Crystal & Symmetry & System & Theory & Result \\
\hline
monoclinic Rh$_{7}$Ru$_{5}$ & P2/m & - & WC & density of states within about 0.4 eV of the Fermi energy 1.077 states/eV per atom \\
hexagonal NiTaGe & P-62m & neutral Ni$_\text{Ta}$ center, periodic cell with 27 atoms & vdW-DF3-opt2 & density of states within about 0.4 eV of the Fermi energy 0.674 states/eV per atom \\
anti-ThCr2Si2-type BiGd$_{2}$O$_{2}$ & - & - & optB88-vdW+U & density of states within about 0.4 eV of the Fermi energy 0.129 states/eV per atom; spin polarization near E$_{F}$ -0.86 %; highest spin magnetic moment among all atomic sites 6.844 μ_B \\
monoclinic ReNb$_{8}$N$_{9}$ & Cm & close dopant pair & HSE06 & density of states within about 0.4 eV of the Fermi energy 0.202 states/eV per atom \\